{"formula": "LaNb2Ir2 intermetallic", "sg": "I4/mmm, no. 139", "xc": "DFT (r2SCAN)", "average net Bader charge per La atom [e]": 1.50, "average net Bader charge per Nb atom [e]": 1.13, "average net Bader charge per Ir atom [e]": -1.88}
{"formula": "thallium indium chloride (Tl2InCl3)", "sg": "Cmcm, no. 63", "xc": "r2SCAN + SOC", "valence-band spin splitting [meV]": 0.00, "valence-band linear Rashba/Dresselhaus spin-splitting coefficient [eV Å]": 0.00, "spin-orbit-induced spin splitting in the conduction band [meV]": 0.00, "spin-splitting strength α in the conduction band [eV Å]": 0.00}
{"formula": "SnIrTe", "sg": "P21", "xc": "DFT (r2SCAN)", "Sn 5s orbital occupancy per atom": 1.5, "mean energy of the filled tin 5s states measured from the valence band edge [eV]": -7.09, "Sn 5p orbital occupancy per atom": 2.5, "mean energy of the filled tin 5p states measured from the valence band edge [eV]": -3.01, "Ir 5d orbital occupancy per atom": 8.1, "mean energy of the filled iridium 5d states measured from the valence band edge [eV]": -2.78}
{"formula": "strontium uranium nitride (Sr2UN3)", "sg": "Fddd, no. 70", "xc": "DFT (r2SCAN)", "hole effective mass along the a axis [m0]": 26}
{"formula": "CsFe(SO4)2", "sg": "P-3m1", "xc": "r2SCAN+U", "⟨μ_spin(Fe)⟩ including induced moments [μB]": 5}
{"formula": "V4W5Cr intermetallic", "sg": "P4/mmm, no. 123", "xc": "DFT (r2SCAN)", "V 3d partial density of states at the Fermi level per eV per V atom": 0.60, "W 5d partial density of states at the Fermi level per eV per W atom": 0.39, "Cr 3d partial density of states at the Fermi level per eV per Cr atom": 0.38}
{"formula": "Ti8PdSi2Sb4", "sg": "I-42m, no. 121", "xc": "DFT (r2SCAN)", "shear modulus [GPa]": 60.6, "Young's modulus E [GPa]": 155, "lateral contraction ratio ν": 0.28, "mass density [g/cm^3]": 6.46, "modulus of hydrostatic compression [GPa]": 117, "universal anisotropy index A^U": 0.09}
{"formula": "Cs4LiPu3O12", "sg": "Fmm2", "xc": "DFT (r2SCAN)", "net magnetization [μ_B/atom]": 0.0}
{"formula": "cesium chromium thorium oxide (CsCr2ThO8)", "sg": "P-1, no. 2", "xc": "r2SCAN+U", "Vzz(Th) [×10²¹ V/m²]": -23.7, "Th-site field-gradient asymmetry parameter": 0.13, "Th quadrupolar coupling magnitude [MHz]": 1780, "highest-frequency Th NQR line [MHz]": 532}
{"formula": "NdMn12 intermetallic", "sg": "I-4m2, no. 119", "xc": "DFT (r2SCAN)", "shear modulus [GPa]": 57.6, "Young's modulus E [GPa]": 133, "lateral contraction ratio ν": 0.16, "mass density [g/cm^3]": 6.27, "modulus of hydrostatic compression [GPa]": 64.9, "universal anisotropy index A^U": 0.35}
{"formula": "sodium cobalt chromium sulfide (Na3CoCr3S8)", "sg": "R-3m, no. 166", "xc": "DFT (r2SCAN)", "magnetic moment at the Co site [μB]": 0.07, "magnetic moment at the Cr site [μB]": 2.72}
{"formula": "Au2In2Bi intermetallic", "sg": "Cmc21, no. 36", "xc": "DFT (r2SCAN)", "Au 5d orbital occupancy per atom": 9.6, "centroid of the occupied Au 5d PDOS (EF = 0) [eV]": -5.01, "In 5s orbital occupancy per atom": 1.4, "centroid of the occupied In 5s PDOS (EF = 0) [eV]": -5.10, "In 5p orbital occupancy per atom": 1.9, "centroid of the occupied In 5p PDOS (EF = 0) [eV]": -3.70}
{"formula": "BaAsN", "sg": "P-6m2", "xc": "hybrid DFT (HSE06)", "theoretical direct gap Eg^dir [eV]": 0.81, "theoretical SOC-corrected band gap [eV]": 0.33, "theoretical lowest direct bandgap including spin-orbit interaction [eV]": 0.72}
{"formula": "CuZn(SO4)2", "sg": "P21/c, no. 14", "xc": "DFT (r2SCAN)", "shear modulus [GPa]": 39.1, "Young's modulus E [GPa]": 99.1, "lateral contraction ratio ν": 0.27, "mass density [g/cm^3]": 3.87, "modulus of hydrostatic compression [GPa]": 63.9, "universal anisotropy index A^U": 0.63}
{"formula": "C5H11Cl3GaN", "sg": "P-1, no. 2", "xc": "r2SCAN+rVV10", "hydrostatic pressure coefficient of the energy gap [meV/GPa]": 28.7, "theoretical volume deformation potential of the band gap aV [eV]": -0.28, "theoretical V(∂Eg^dir/∂V) [eV]": -0.68, "modulus of hydrostatic compression [GPa]": 9.9}
{"formula": "Na3Ba7Pd2 intermetallic", "sg": "Cmmm, no. 65", "xc": "DFT (r2SCAN)", "mean atomic volume [Å³/atom]": 51}
{"formula": "K2SrPaTe4", "sg": "P2/m", "xc": "r2SCAN+rVV10", "saturation magnetization [T]": 0.039}
{"formula": "yttrium ruthenium gallium carbide (YRu2GaC)", "sg": "Cmcm, no. 63", "xc": "DFT (r2SCAN)", "mean atomic volume [Å³/atom]": 16}
{"formula": "Ba4CrTa3O12", "sg": "Im-3m", "xc": "r2SCAN+U", "average net Bader charge per Ba atom [e]": 1.57, "average net Bader charge per Cr atom [e]": 1.84, "average net Bader charge per Ta atom [e]": 2.72, "average net Bader charge per O atom [e]": -1.36}
{"formula": "YbAu3Ga7 intermetallic", "sg": "R-3c, no. 167", "xc": "DFT (r2SCAN)", "optical reflectivity R at 450 nm [%]": 67, "optical reflectivity R at 550 nm [%]": 67, "optical reflectivity R at 633 nm [%]": 68, "optical reflectivity R at 650 nm [%]": 67}
{"formula": "potassium dysprosium copper sulfide (K2Dy4Cu4S9)", "sg": "C2/m, no. 12", "xc": "DFT (r2SCAN)", "average net Bader charge per K atom [e]": 0.83, "average net Bader charge per Dy atom [e]": 1.93, "average net Bader charge per Cu atom [e]": 0.45, "average net Bader charge per S atom [e]": -1.24}
{"formula": "Ba2Sn2Bi intermetallic", "sg": "Cmmm, no. 65", "xc": "r2SCAN+rVV10", "formation energy per atom [eV per atom]": -0.8}
{"formula": "BaLaAgSe3", "sg": "Pnma", "xc": "r2SCAN+rVV10", "m*_DOS (electrons) [m0]": 1.5, "conduction band effective density of states Nc at 300 K [cm⁻³]": 4.8e+19, "splitting between the lowest and second-lowest conduction bands [eV]": 0.00, "hole effective mass [m0]": 0.89, "DOS effective mass m*_DOS (holes) [m0]": 0.86, "300 K effective density of valence-band states NV [cm⁻³]": 2e+19}
{"formula": "potassium thallium uranium selenide (K3TlU2Se6)", "sg": "C2/m, no. 12", "xc": "r2SCAN+rVV10", "m*_DOS (electrons) [m0]": 9.5, "conduction band effective density of states Nc at 300 K [cm⁻³]": 7.4e+20, "energy distance to the next-lowest conduction band with the same spin orientation [eV]": 0.05, "energy offset to the CBM of the other spin channel [eV]": 0.96, "hole effective mass [m0]": 4.1, "DOS effective mass m*_DOS (holes) [m0]": 4.3}
{"formula": "Li2B4O7", "sg": "I41cd", "xc": "DFT (r2SCAN)", "Vzz(Li) [×10²¹ V/m²]": 0.125, "Li-site field-gradient asymmetry parameter": 0.93, "Li quadrupolar coupling magnitude [MHz]": 0.121, "highest-frequency Li NQR line [MHz]": 0.069}
{"formula": "RbFeCl3", "sg": "C2/c", "xc": "r2SCAN+U", "stiffness coefficient c46 [GPa]": 0.0}
{"formula": "lanthanum aluminum carbide (La3AlC3)", "sg": "Pmma, no. 51", "xc": "r2SCAN+rVV10", "L*": 70, "a* (CIELAB colour)": 3, "b* value": 8, "CIELAB chroma": 8}
{"formula": "Bi2NiMnO6", "sg": "R3", "xc": "r2SCAN+U", "formation energy per atom [eV per atom]": -1.5}
{"formula": "PbZr(BO3)2", "sg": "R-3c, no. 167", "xc": "hybrid DFT (HSE06)", "theoretical direct gap Eg^dir [eV]": 5.60, "theoretical SOC-corrected band gap [eV]": 4.85, "theoretical lowest direct bandgap including spin-orbit interaction [eV]": 5.02}
{"formula": "MnF4 (manganese tetrafluoride)", "sg": "Pnma, no. 62", "xc": "r2SCAN+U+rVV10", "mean atomic volume [Å³/atom]": 13}
{"formula": "GdHg intermetallic", "sg": "Pm-3m, no. 221", "xc": "DFT (r2SCAN)", "average Bader volume of Gd [Å3]": 20.3, "average Bader volume of Hg [Å3]": 31.6}
{"formula": "Ba6Au2In intermetallic", "sg": "Immm, no. 71", "xc": "DFT (r2SCAN)", "DOS at the Fermi level (SOC included) [per eV per atom]": 0.79}